Task: estimate the r2SCAN+rVV10 result for C30H32Cl2Cu2N6O2S2 [C2/m].
Answer: minimum hydrogen–carbon bond distance d_min 1.08 Å, minimum nitrogen–carbon bond distance d_min 1.35 Å, NN C–C separation 1.38 Å, minimum oxygen–sulfur bond distance d_min 1.50 Å, minimum nitrogen–copper bond distance d_min 1.97 Å and minimum copper–chlorine bond distance d_min 2.39 Å

Q: What does HSE06 hybrid DFT give for Ag2P2O7 [C2/m]?
A: The theoretical band-gap energy is 2.09 eV.

Task: estimate the r2SCAN meta-GGA result for MnRu3 [P63/mmc].
Answer: minimum manganese–ruthenium bond distance d_min 2.65 Å

Task: estimate the r2SCAN meta-GGA result for Na₂Y₂SnS₆ [C2/m].
Answer: zz component of the Na electric-field-gradient tensor in its principal axis system -0.48 ×10²¹ V/m², asymmetry parameter η of the Na EFG tensor 0.17, abs(CQ) for Na 1.22 MHz, Na NQR frequency ν_NQR (highest line) 0.612 MHz, zz component of the Y electric-field-gradient tensor in its principal axis system 2.41 ×10²¹ V/m² and asymmetry parameter η of the Y EFG tensor 0.04

Q: What does r2SCAN meta-GGA give for Mg₂Pd₃As₂ [C2/m]?
A: The theoretical band-gap energy is 0.00 eV.

Task: estimate the r2SCAN+U result for Ba₄SrMo₃O₁₂ [Immm].
Answer: electron DOS mass mde 1.3 m0, effective density of states for electrons at T = 300 K 3.7e+19 cm⁻³, energy offset of the next same-spin conduction band 0.12 eV, mh* 3.8 m0, density-of-states mass md* for holes 4.1 m0 and Nv at 300 K 2.1e+20 cm⁻³

Q: What does r2SCAN+rVV10 give for Cs₂(N₃)Br [P4/mbm]?
A: The average Cs Bader charge is 0.85 e, the average N Bader charge is -0.29 e and the average Br Bader charge is -0.83 e.

Task: estimate the r2SCAN shifted to the HSE06 gap result for Ag₄TiS₄ [I4̄2m].
Answer: theoretical absorption onset energy minus bandgap 0.56 eV, absorption threshold for vertical transitions at α = 10 μm⁻¹ 2.90 eV, optical absorption coefficient for vertical transitions at a wavelength of 589 nm 0.00 per μm and η_max of an ideal 0.5 μm thick solar cell (direct transitions only) 6.8 %

Task: estimate the r2SCAN meta-GGA result for Nb₂V₃Mo₆ [C2/m].
Answer: theoretical band-gap energy 0.00 eV

Q: What does r2SCAN meta-GGA give for Ca₂GeS₄ [P2₁]?
A: The energy offset between the first and second valence bands is 0.01 eV.

Q: What does r2SCAN meta-GGA give for Ni4Cu2Zn3 [C2/m]?
A: The zz component of the Cu electric-field-gradient tensor in its principal axis system is -2.37 ×10²¹ V/m², the asymmetry parameter η of the Cu EFG tensor is 0.71, the abs(CQ) for Cu is 12.6 MHz and the Cu NQR frequency ν_NQR (highest line) is 6.80 MHz.

Q: What does HSE06 hybrid DFT give for Sr₃O₂I₂ [C2/m]?
A: The theoretical band-gap energy is 4.11 eV.